Calculated properties

Within DFT-HSE06, CH8BLiN2O [C2/c] is found to have a computed energy gap of 7.13 eV.

Within DFT-HSE06, TiCuLa2Se5 [Cmc21] is found to have a computed energy gap of 1.23 eV.

Within DFT-HSE06, AgCaAs [P21/m] is found to have a computed energy gap of 0.10 eV.

Sr3As14 [P21/c] was studied in DFT-HSE06, where its computed energy gap equals 1.63 eV.

Within r²SCAN+rVV10, C15H14INO [P21] is found to have a computed energy gap of 2.80 eV.

Within DFT-HSE06, ZrNi2Si [Cmcm] is found to have a computed energy gap of 0.00 eV.

PtMnBi2O8 [Cmmm] was studied in DFT-HSE06, where its computed energy gap equals 0.00 eV.

Within DFT-HSE06, Sn2MgBr6 [C2/m] is found to have a computed energy gap of 3.27 eV.

Rb2Pa2Te5 [Cmce] was studied in DFT-HSE06, where its computed energy gap equals 0.52 eV.

Within DFT-HSE06, NiTi3Sb2P6O24 [R3] is found to have a computed energy gap of 1.87 eV.

Within DFT-r2SCAN, In6Ag3Sr2 [P-62m] is found to have a computed energy gap of 0.00 eV.

Au3NiMg4 [P4/mmm] was studied in DFT-r2SCAN, where its computed energy gap equals 0.00 eV.

Within DFT-r2SCAN, HgAg2F8 [P4/mcc] is found to have a computed energy gap of 1.54 eV.

TcLaO4Cl [C2/m] was studied in DFT-HSE06, where its computed energy gap equals 1.81 eV.

Within DFT-HSE06, stibivanite-2O (VSb2O5) is found to have a computed energy gap of 3.62 eV.

InAg5Ba [I-4m2] was studied in DFT-r2SCAN, where its computed energy gap equals 0.00 eV.